Formula; Theory; Density [g/cm^3]; E_hull (compound itself excluded from the hull) [meV atom⁻¹]
double perovskite UZnBa2O6; r²SCAN+U; 7.55; 8